When CH2CCH2* → CH2CCH* + H* on Mo(111) is calculated with RPBE//rev-vdW-DF2 (remark: not checked against measurements), the reaction energy (each species adsorbed separately) is -0.56 eV.
We ran rev-vdW-DF2 on a layer of adsorbed SiH3 on Si-terminated TiSi(210) (lattice parameters b < c < a) (cell cross-section 0.97 nm^2) (remark: not checked against measurements) and found that its mean formation energy per adsorbate (1.0 per nm², against SiH4(g) and H2(g)) is -0.96 eV, its mean formation energy per adsorbate (2.1 per nm², against SiH4(g) and H2(g)) is -1.00 eV, its mean formation energy per adsorbate (3.1 per nm², against SiH4(g) and H2(g)) is -1.00 eV, its mean formation energy per adsorbate (4.1 per nm², against SiH4(g) and H2(g)) is -0.97 eV, its mean formation energy per adsorbate (5.1 per nm², against SiH4(g) and H2(g)) is -0.89 eV and its mean formation energy per adsorbate (6.2 per nm², against SiH4(g) and H2(g)) is -0.76 eV.
When the etch step HCl(g) → Cl (on 1 Al) + H (on 1 N) (HCl splitting its H-Cl bond, starting over Al and N) on adsorbate-free AlN(10-10) (supercell cross-section 0.93 nm²) is calculated with r2SCAN+rVV10 (remark: not checked against measurements), the reaction energy (from the separated reactants to the product) is -3.29 eV and the energy of the same dissociation (from the separated reactants to its lowest product found, which may be bonded otherwise than in the equation) is -3.51 eV.
When ZrSi2-type hafnium disilicide is calculated with r2SCAN + Boltzmann transport (remark: this method missed its lab check), the phonon-limited resistivity at 373 K (along a) is 18.6 μΩ cm, the phonon-limited resistivity at 373 K (along b) is 47.5 μΩ cm, the phonon-limited resistivity at 373 K (along c) is 15.4 μΩ cm and the phonon-limited resistivity at 373 K (averaged over directions) is 21.5 μΩ cm.
We ran HSE06 band edges on the r2SCAN+rVV10 line-up on a RhAl(001)/BaTiO3(001)/RhAl(001) capacitor (P4mm film, Rh-terminated electrodes) under short-circuit boundary conditions (16 cation planes thick, ending in TiO2 below and BaO above, CsCl-type RhAl strained to fit the film, abrupt single-domain model, polarized toward the top interface, reached by spontaneous reversal from the opposite polarity) (remark: this method missed its lab check; the electrode is strained by up to 5.7%) and found that its electron barrier (interface that the polarization points away from) is 0.71 eV, its electron barrier (interface that the polarization points toward) is 0.86 eV, its hole barrier (interface that the polarization points away from) is 2.63 eV and its hole barrier (interface that the polarization points toward) is 2.48 eV.
We ran r2SCAN-D4//ωB97X-D3(BJ) on the gas-phase dissociative electron attachment e⁻ + Ta(O)H → TaO + H⁻ (remark: not checked against measurements; a ground state's spin is unsure) and found that its thermochemical threshold energy at 0 K is 2.07 eV.
When the first transition state in the aqueous cleavage of the Ge-Ge bond of GeH(OH)2-GeH3 (a cluster model of germanium) by F⁻ (3 further explicit waters, etchant at 1 mol/L, associative path; at this point: Ge-F forms) is calculated with B3LYP-D4/C-PCM, the Ge-Ge distance (bond to the leaving group) is 2.427 Å, the magnitude of the imaginary frequency is 31 cm-1, the Ge-F distance (forming bond) is 2.568 Å and the angle between the forming bond and the bond to the leaving group is 79 degrees.
When Ga_Zn in wurtzite zinc monoxide (charge state +1) is calculated with r2SCAN meta-GGA, the distance from Ga to O (the 4 nearest O) is 1.87 Å and the stretching force constant between Ga and O (the 4 nearest O) is 11.0 eV/Å².
When a vacuum-separated ZrO2 (010) slab containing 7 cation layers and constructed from the monoclinic structure (space group P21/c) (adsorbate-free) is calculated with one-shot HSE06 on r2SCAN+rVV10 orbitals and geometries (remark: not checked against measurements; the k-mesh can miss a band edge), the ionisation energy (mean of both faces) is 8.90 eV, the electron affinity (mean of both faces) is 3.72 eV and the calculated band gap (counting any surface states) is 5.17 eV.
When beryllium- and tin-codoped wurtzite GaN, with 4.17% and 4.17% of cation sites occupied, respectively (zero stress, one Ga44Be2Sn2N48 special quasirandom structure (SQS)) is calculated with r2SCAN+rVV10, the volume per cation site is 22.59 Å³, the c/a ratio is 1.628 and the mean internal parameter u is 0.3768.
When the gas-phase ion-pair formation e⁻ + TaMeCl2 → TaCl2⁺ + CH3⁻ + e⁻ is calculated with PBE0-D3(BJ)//ωB97X-D3(BJ) (remark: not checked against measurements; a ground state's spin is unsure), the thermochemical threshold energy at 0 K is 10.83 eV.
When fcc Cu(100) after random deposition of 7.8 F atoms per nm² and a subsequent anneal (averaged over 2 configurations, surface cell area 102 Å²) is calculated with r2SCAN meta-GGA, the mean Cu-F bond length between added atoms and the substrate is 2.08 Å.